Simulation summary

compound, functional, nearest-neighbour N_ads–Mo_surf distance [Å], length of the longest C-H bond within the adsorbed species [Å], intra-adsorbate C–N bond length [Å]
N(CH3)2 adsorbed on Mo(111), rev-vdW-DF2, 2.19, 1.12, 1.47